Crystal; Symmetry; System; Functional; Remark; Result
tetragonal TiNi5Cu2; No. 139; -1.6% biaxial strain in the (001) plane; r²SCAN; doubtful: the average over energy may be far from the value at the Fermi level itself, and can even change the other way; density of states within about 0.2 eV of the Fermi energy 0.722 states/eV per atom
rhombohedral Al3PO7; No. 160; -; TASK; -; hole conductivity effective mass (directional harmonic mean) 3.485 m₀
TiPt3S4Se4; P3m1; at 1 GPa; BEEF-vdW; -; volume per atom 21 Å3/atom
trigonal SnGe8C7; No. 156; -; GFN1-xTB (tight binding); -; volume per atom 15 Å3/atom
hexagonal Mn5Ru; No. 189; -; LDA; doubtful: it includes the strain energy of another functional's geometry; ΔHf 0.0 eV per atom
tetragonal Rb2CdGeSe4; No. 82; -; PBEsol+D3; -; volume per atom 31 Å3/atom
tetragonal Rb2ZnGeSe4; No. 125; -; r²SCAN; -; volume per atom 29 Å3/atom
monoclinic MnAu6Ag2; No. 12; -; GGA-PBEsol; -; volume per atom 17 Å3/atom
CdZn3Se2Te2; Pmm2; -; GGA-PBEsol; -; "polycrystalline transverse sound velocity 1.971 km/s; Debye temperature from elastic wave velocities 220.5 K"
ZnHg2S3; Cc; -; r²SCAN; -; ΔHf -0.4 eV per atom
tetragonal Sr2Zn4Ga3Sn; No. 115; -1.2% biaxial strain in the (110) plane; r²SCAN; -; "density of states within about 0.2 eV of the Fermi energy 0.343 states/eV per atom; strain energy Es 2.094 meV atom⁻¹; average in-plane normal stress (+ tensile, − compressive) -1.323 GPa"
CaZn5As4; P-3m1; -; PET-MAD-S 1.6 (machine-learned potential); -; volume per atom 20 Å3/atom